Calculated properties

We ran ωB97M-V/C-PCM//B3LYP-D4 on the aqueous oxidation of the Si-Ge bond of SiH-Ge at a corner of a ten-atom cage cut from silicon and capped with H, as on a (111) face, with Si elsewhere (a cluster model of SiGe) by H2O2 (reactants plus 3 explicit H2O, etchant conc. 1 M, multistep oxidative route) (remark: this method missed its lab check; ωB97M-V's barriers for Ge and SiGe are far above those from measured etch rates) and found that its Δ‡G at 25 °C (greatest increase from the reactants or any preceding local minimum) is 148.2 kJ mol⁻¹ and its log10 of the Eyring rate constant per bond (s⁻¹) at 25 °C and 1 M etchant is -13.2. We ran LC-ωPBE-D3(BJ)/SMD//B3LYP-D4 on hydrolytic cleavage of the germanium–silicon bond of the SiGe model compound GeH(GeH₃)₂-SiH₃ by H2O in an aqueous medium (3 additional explicit water molecules, pure water, direct pathway without an adduct) (remark: this method missed its lab check; ωB97M-V's barriers for Ge and SiGe are far above those from measured etch rates) and found that its Δ‡G at 25 °C (greatest increase from the reactants or any preceding local minimum) is 215.9 kJ mol⁻¹ and its log₁₀(k_TST/s⁻¹) per bond (pure H₂O, 25 °C) is -25.0. When OH⁻ attack on Si(OH)₃-H in water leading to Si–H cleavage (microsolvated by 3 extra waters, 1 mol/L etchant, associative route, not the most favorable path found) is calculated with ωB97M-V/C-PCM//B3LYP-D4 (remark: this method missed its lab check), the Δ‡G at 25 °C (greatest increase from the reactants or any preceding local minimum) is 47.0 kJ mol⁻¹. We ran r2SCAN-D4/SMD//B3LYP-D4 on low-k OSG Si-C scission by F⁻(aq) with NH₄⁺(aq) (cluster model SiF₃-CH₃) (3 additional explicit water molecules, 1 M preassociated etchant, alternative associative pathway, not the lowest path found) (remark: this method missed its lab check) and found that its Δ‡G at 25 °C (greatest increase from the reactants or any preceding local minimum) is 118.6 kJ mol⁻¹. We ran DLPNO-CCSD(T)/CBS//B3LYP-D4 plus ωB97M-V/SMD solvation on OH⁻-induced Si–H bond rupture in SiH(SiH₃)₂-H (a molecular model of silicon) in aqueous media (no further explicit waters, etchant at 1 mol/L, associative path) (remark: this method missed its lab check; with so few waters the separated reactants lie too high, so the etchant seems too reactive) and found that its Δ‡G at 25 °C (greatest increase from the reactants or any preceding local minimum) is 40.6 kJ mol⁻¹ and its log10 of the Eyring rate constant per bond (s⁻¹) at 25 °C and 1 M etchant is 5.7. When hydrolytic cleavage of the boron–nitrogen bond of the SiBN model compound B(OH)₂-NHSiH₃ by H2O in an aqueous medium (extra explicit H2O: 3, medium: pure water, mechanism: associative) is calculated with DLPNO-CCSD(T)/CBS//B3LYP-D4 plus ωB97M-V/SMD solvation (remark: this method missed its lab check), the Δ‡G at 25 °C (greatest increase from the reactants or any preceding local minimum) is 96.1 kJ mol⁻¹ and the log₁₀(k_TST/s⁻¹) per bond (pure H₂O, 25 °C) is -4.0. When the aqueous cleavage of the Si-B bond of Si(OH)3-BH3⁻ (a cluster model of boron-doped silicon) by water (3 additional explicit water molecules, pure water, direct pathway without an adduct) is calculated with LC-ωPBE-D3(BJ)/SMD//B3LYP-D4 (remark: this method missed its lab check), the Δ‡G at 25 °C (greatest increase from the reactants or any preceding local minimum) is 138.3 kJ mol⁻¹ and the log₁₀(k_TST/s⁻¹) per bond (pure H₂O, 25 °C) is -11.4. When Si–O bond cleavage in Si(OSiH₃)(OH)₂-OSiH₃ (a cluster model of SiO₂) by HF in aqueous solution (no further explicit waters, etchant at 1 mol/L, an alternative to the lowest path found, associative path) is calculated with PBE0-D3(BJ)/SMD//B3LYP-D4 (remark: this method missed its lab check), the Δ‡G at 25 °C (greatest increase from the reactants or any preceding local minimum) is 102.6 kJ mol⁻¹. We ran DLPNO-CCSD(T)/CBS//B3LYP-D4 plus ωB97M-V/SMD solvation on the acidic hydrolysis of Si(OH)F₂-F with H₃O⁺ in aqueous solution (Si–F bond scission) (3 extra explicit H2O, [etchant] = 1 M, associative pathway) (remark: this method missed its lab check; probably too high, as the hydronium must stay beside the bond) and found that its Δ‡G at 25 °C (greatest increase from the reactants or any preceding local minimum) is 90.6 kJ mol⁻¹ and its log10 of the Eyring rate constant per bond (s⁻¹) at 25 °C and 1 M etchant is -3.1. We ran ωB97M-V/C-PCM//B3LYP-D4 on the reaction in which two HF molecules split the Si–C bond of Si(OSiH₃)₃–CH₃ (a cluster model of a low-dielectric-constant organosilicate) in water (3 additional explicit water molecules, 1 M preassociated etchant, alternative associative pathway, not the lowest path found) (remark: this method missed its lab check) and found that its Δ‡G at 25 °C (greatest increase from the reactants or any preceding local minimum) is 193.3 kJ mol⁻¹. When aqueous-phase silicon–oxygen bond scission by HF₂⁻ in silicon oxynitride modeled as the Si(NH₂)(OH)₂-OSiH₃ cluster (etchant conc. 1 M, 3 added explicit waters, 2nd alternate to the lowest path located, associative type) is calculated with LC-ωPBE-D3(BJ)/SMD//B3LYP-D4 (remark: this method missed its lab check), the Δ‡G at 25 °C (greatest increase from the reactants or any preceding local minimum) is 77.2 kJ mol⁻¹. When the aqueous cleavage of the Zn-O bond of Zn(OH)(H2O)2-OIn(OH)2(H2O) (a cluster model of an oxide of In, Ga, Zn or Sn, such as IGZO or ITO) by H2O2 (keeping its O-O bond) (plus 3 explicit H2O, etchant conc. 1 M, route beginning with attachment of the incoming group to the metal) is calculated with PBE0-D3(BJ)/SMD//B3LYP-D4 (remark: this method missed its lab check; the metal has fewer neighbors than in many solids, so may react far more easily than its film; the metal may hold too few waters; ωB97M-V's barriers on metals are below measured ones; forms with a further bridge, which can be much lower, were left out), the Δ‡G at 25 °C (greatest increase from the reactants or any preceding local minimum) is 36.5 kJ mol⁻¹ and the log10 of the Eyring rate constant per bond (s⁻¹) at 25 °C and 1 M etchant is 6.4. When the aqueous cleavage of the Ge-Si bond of Ge(SiH3)F2-SiH3 (a cluster model of SiGe) by HF2⁻ (3 further explicit waters, etchant at 1 mol/L, associative path) is calculated with ωB97M-V/C-PCM//B3LYP-D4 (remark: this method missed its lab check; B3LYP-D4 and ωB97M-V disagree, so the saddle may be misplaced; ωB97M-V's barriers for Ge and SiGe are far above those from measured etch rates), the Δ‡G at 25 °C (greatest increase from the reactants or any preceding local minimum) is 149.1 kJ mol⁻¹ and the log10 of the Eyring rate constant per bond (s⁻¹) at 25 °C and 1 M etchant is -13.3. When the aqueous cleavage of the In-O bond of In(OH)2(H2O)-OIn(OH)2(H2O) (a cluster model of In2O3) by oxalic acid (plus 3 explicit H2O, etchant conc. 1 M, route beginning with attachment of the incoming group to the metal) is calculated with ωB97M-V/SMD//B3LYP-D4 (remark: this method missed its lab check; rough, as its top isn't a saddle; the metal has fewer neighbors than in many solids, so may react far more easily than its film; the metal may hold too few waters; ωB97M-V's barriers on metals are below measured ones; forms with a further bridge, which can be much lower, were left out), the Δ‡G at 25 °C (greatest increase from the reactants or any preceding local minimum) is 54.7 kJ mol⁻¹ and the log10 of the Eyring rate constant per bond (s⁻¹) at 25 °C and 1 M etchant is 3.2. When the aqueous cleavage of the Ge-H bond of GeH2(GeH3)-H (a cluster model of germanium) by HF2⁻ (3 further explicit waters, etchant at 1 mol/L, direct path with no adduct) is calculated with PBE0-D3(BJ)/SMD//B3LYP-D4 (remark: this method missed its lab check; ωB97M-V's barriers for Ge and SiGe are far above those from measured etch rates), the Δ‡G at 25 °C (greatest increase from the reactants or any preceding local minimum) is 130.9 kJ mol⁻¹ and the log10 of the Eyring rate constant per bond (s⁻¹) at 25 °C and 1 M etchant is -10.1. When the reaction of aqueous OH⁻ with Si(SiH₃)₃-F (a cluster model of Si after halogen etching) that breaks the Si-F bond (4 extra explicit H2O, [etchant] = 1 M, associative pathway) is calculated with ωB97M-V/C-PCM//B3LYP-D4 (remark: this method missed its lab check), the Δ‡G at 25 °C (greatest increase from the reactants or any preceding local minimum) is 17.5 kJ mol⁻¹ and the log10 of the Eyring rate constant per bond (s⁻¹) at 25 °C and 1 M etchant is 9.7. We ran ωB97M-V/SMD//B3LYP-D4 on the wet-chemical oxidation of SiGe by aqueous H₂O₂ as modeled at the Si-Si bond of the SiH(GeH₃)₂-SiH₃ cluster (extra explicit H2O: 3, etchant: 1 mol/L, mechanism: one-step oxidation) (remark: this method missed its lab check) and found that its Δ‡G at 25 °C (greatest increase from the reactants or any preceding local minimum) is 133.8 kJ mol⁻¹, its log10 of the Eyring rate constant per bond (s⁻¹) at 25 °C and 1 M etchant is -10.7 and its log k2 (Eyring, per bond, k2 in M⁻¹ s⁻¹, 25 °C, infinite dilution) is -10.7. We ran ωB97M-V/C-PCM//B3LYP-D4 on the aqueous cleavage of the Si-Si bond of SiH-Si across the dimer of a nine-atom cage cut from Si(100) and capped with H (a cluster model of silicon) by HF (3 extra explicit H2O, [etchant] = 1 M, direct route, no adduct) (remark: this method missed its lab check; rough, as its top isn't a saddle) and found that its Δ‡G at 25 °C (greatest increase from the reactants or any preceding local minimum) is 109.8 kJ mol⁻¹ and its log10 of the Eyring rate constant per bond (s⁻¹) at 25 °C and 1 M etchant is -6.4. When HF₂⁻-induced Si–Si cleavage of SiH(OH)₂-SiH₃ in water (cluster model for Si) (3 extra explicit H2O, [etchant] = 1 M, associative pathway) is calculated with DLPNO-CCSD(T)/CBS//B3LYP-D4 plus ωB97M-V/SMD solvation (remark: this method missed its lab check), the Δ‡G at 25 °C (greatest increase from the reactants or any preceding local minimum) is 58.4 kJ mol⁻¹ and the log10 of the Eyring rate constant per bond (s⁻¹) at 25 °C and 1 M etchant is 2.6. We ran ωB97M-V/SMD//B3LYP-D4 on the aqueous cleavage of the Si-H bond of Si(OSiH3)(SiH3)(OH)-H (a cluster model of silicon with oxygen) by HF (3 extra explicit H2O, [etchant] = 1 M, associative pathway) (remark: this method missed its lab check) and found that its Δ‡G at 25 °C (greatest increase from the reactants or any preceding local minimum) is 69.5 kJ mol⁻¹, its log10 of the Eyring rate constant per bond (s⁻¹) at 25 °C and 1 M etchant is 0.6 and its log k2 (Eyring, per bond, k2 in M⁻¹ s⁻¹, 25 °C, infinite dilution) is 0.6. We ran PBE0-D3(BJ)/SMD//B3LYP-D4 on the aqueous oxidation of the Ge-Si bond of GeH(GeH3)2-SiH3 (a cluster model of SiGe) by peracetic acid (3 further explicit waters, etchant at 1 mol/L, one-step oxidation) (remark: this method missed its lab check; ωB97M-V's barriers for Ge and SiGe are far above those from measured etch rates) and found that its Δ‡G at 25 °C (greatest increase from the reactants or any preceding local minimum) is 96.4 kJ mol⁻¹ and its log10 of the Eyring rate constant per bond (s⁻¹) at 25 °C and 1 M etchant is -4.1. When the wet-etch step in which liquid water breaks the Si-C bond of Si(OH)₃-CH₂SiH₃ (cluster model for SiC or SiCO) (alternative associative route rather than the lowest found, in neat water with 2 additional explicit waters) is calculated with PBE0-D3(BJ)/SMD//B3LYP-D4 (remark: this method missed its lab check), the Δ‡G at 25 °C (greatest increase from the reactants or any preceding local minimum) is 183.2 kJ mol⁻¹. We ran ωB97M-V/C-PCM//B3LYP-D4 on the aqueous cleavage of the Si-N bond of Si(NH2)2F-NHSiH3 (a cluster model of silicon nitride) by HF (2 further explicit waters, etchant at 1 mol/L, an alternative to the lowest path found, associative path) (remark: this method missed its lab check; the vibrations don't confirm a saddle; ωB97M-V's Si-N barriers are far below those from measured etch rates) and found that its Δ‡G at 25 °C (greatest increase from the reactants or any preceding local minimum) is 60.3 kJ mol⁻¹. We ran PBE0-D3(BJ)/SMD//B3LYP-D4 on the aqueous cleavage of the Si-Si bond of SiH2(OH)-SiH2BH3⁻ (a cluster model of boron-doped silicon) by HF2⁻ (3 extra explicit H2O, [etchant] = 1 M, associative pathway) (remark: this method missed its lab check; continuum solvation is poor at so high a charge) and found that its Δ‡G at 25 °C (greatest increase from the reactants or any preceding local minimum) is 129.3 kJ mol⁻¹ and its log10 of the Eyring rate constant per bond (s⁻¹) at 25 °C and 1 M etchant is -9.9. We ran LC-ωPBE-D3(BJ)/SMD//B3LYP-D4 on the aqueous cleavage of the Si-C bond of Si(OH)3-CH3 (a cluster model of a low-k organosilicate) by F⁻ with NH4⁺ (3 further explicit waters, etchant at 1 mol/L, its parts already together, associative path) (remark: this method missed its lab check) and found that its Δ‡G at 25 °C (greatest increase from the reactants or any preceding local minimum) is 175.5 kJ mol⁻¹ and its log10 of the pseudo-first-order Eyring rate constant per bond in s⁻¹ at 25 °C and 1 mol/L preassociated etchant is -18.0. When Si–H bond oxidation in SiH₃-H by aqueous HO₂⁻ (reactants plus 3 explicit H2O, etchant conc. 1 M, multistep oxidative route) is calculated with LC-ωPBE-D3(BJ)/SMD//B3LYP-D4 (remark: this method missed its lab check), the Δ‡G at 25 °C (greatest increase from the reactants or any preceding local minimum) is 102.9 kJ mol⁻¹ and the log10 of the Eyring rate constant per bond (s⁻¹) at 25 °C and 1 M etchant is -5.2. When HF-induced Si–Si bond scission in the silicon model cluster Si(SiH₃)₂(OH)–SiH₃ in the aqueous phase (6 extra explicit H2O, [etchant] = 1 M, associative pathway) is calculated with PBE0-D3(BJ)/SMD//B3LYP-D4 (remark: this method missed its lab check), the Δ‡G at 25 °C (greatest increase from the reactants or any preceding local minimum) is 98.8 kJ mol⁻¹ and the log10 of the Eyring rate constant per bond (s⁻¹) at 25 °C and 1 M etchant is -4.5. We ran LC-ωPBE-D3(BJ)/SMD//B3LYP-D4 on the aqueous cleavage of the Si-C bond of Si(OH)3-CH2OH (a cluster model of a low-k film, as made or after a plasma) by OH⁻ (3 extra explicit H2O, [etchant] = 1 M, associative pathway) (remark: this method missed its lab check) and found that its Δ‡G at 25 °C (greatest increase from the reactants or any preceding local minimum) is 121.3 kJ mol⁻¹ and its log10 of the Eyring rate constant per bond (s⁻¹) at 25 °C and 1 M etchant is -8.5. We ran LC-ωPBE-D3(BJ)/SMD//B3LYP-D4 on peracetic acid oxidation of the Si-H bond of SiH₃-H in water (extra explicit H2O: 3, etchant: 1 mol/L, mechanism: one-step oxidation) (remark: this method missed its lab check) and found that its Δ‡G at 25 °C (greatest increase from the reactants or any preceding local minimum) is 151.7 kJ mol⁻¹ and its log10 of the Eyring rate constant per bond (s⁻¹) at 25 °C and 1 M etchant is -13.8. We ran ωB97M-V/C-PCM//B3LYP-D4 on hydrolytic cleavage of the silicon–oxygen bond of the SiO₂ model compound Si(OH)₃-OSiH₃ by H2O in an aqueous medium (1 further explicit water, in pure water, associative path) (remark: this method missed its lab check) and found that its Δ‡G at 25 °C (greatest increase from the reactants or any preceding local minimum) is 117.2 kJ mol⁻¹ and its log₁₀(k_TST/s⁻¹) per bond (pure H₂O, 25 °C) is -7.7. When OH⁻ attack on SiH₂F-H in water leading to Si–H cleavage (3 extra explicit H2O, [etchant] = 1 M, associative pathway) is calculated with LC-ωPBE-D3(BJ)/SMD//B3LYP-D4 (remark: this method missed its lab check), the Δ‡G at 25 °C (greatest increase from the reactants or any preceding local minimum) is 59.9 kJ mol⁻¹ and the log10 of the Eyring rate constant per bond (s⁻¹) at 25 °C and 1 M etchant is 2.3. We ran DLPNO-CCSD(T)/CBS//B3LYP-D4 plus ωB97M-V/SMD solvation on the oxidation by aqueous H₂O₂ of the Si–Si bond in silicon modeled as a Si(OH)₃–SiH₃ cluster (reactants plus 3 explicit H2O, etchant conc. 1 M, multistep oxidative route) (remark: this method missed its lab check) and found that its Δ‡G at 25 °C (greatest increase from the reactants or any preceding local minimum) is 100.8 kJ mol⁻¹ and its log10 of the Eyring rate constant per bond (s⁻¹) at 25 °C and 1 M etchant is -4.9.